CdBr2, sheet by GGA-PBEsol -> ionisation energy 7.17 eV
RbAlSiO4 (P63, hexagonal) by MACE-MPA-0 (machine-learned potential) -> cell volume per atom 15.7 A^3/atom
HfW3S4O4 (Cmmm, orthorhombic), (001) in-plane biaxial strain of +1.5% by optB88-vdW -> DOS within ~0.4 eV of E_F 0.399 states/eV per atom
HfRuN (Pm), on the lattice of HfZrN by GGA-PBEsol -> computed band-gap energy 0.00 eV
NbAlN2 (P-3m1, trigonal), +2.4% biaxial strain in (0001), no Poisson relaxation by r²SCAN (remark: without LO-TO splitting) -> maximum zone-center phonon frequency (no LO-TO splitting) 675 cm-1
β-bismuth(I) iodide, (001) in-plane biaxial strain of +4.5% by PBE+D3(BJ) (remark: doubtful) -> harmonic mean of the directional hole effective masses 0.495 m_e
InAl3As4 (P-43m, cubic) by GGA-PBEsol -> harmonic mean of the directional hole effective masses 0.183 m_e
Ag3Zn3Ga2 (P-6m2) by GGA-PBE -> cell volume per atom 16.4 A^3/atom
InGaAl2O6 (R3, rhombohedral) by GGA-PBEsol -> softest optical mode frequency at q = 0 (negative if unstable) 164.4 cm-1
Hf2ZrTiO8 (Pm, monoclinic) by HSE06 -> computed band-gap energy 4.71 eV
LiPtF6 (R-3, rhombohedral), (0001) in-plane biaxial strain of +0.75% by GGA-PBE -> DOS within ~0.2 eV of E_F 0.982 states/eV per atom, strain energy 0.219 meV atom⁻¹, average in-plane stress (σ_xx + σ_yy)/2 (tensile > 0) 0.230 GPa
TaSi2C2Sn (Imm2, orthorhombic) by MACE-MPA-0 (machine-learned potential) -> cell volume per atom 14.8 A^3/atom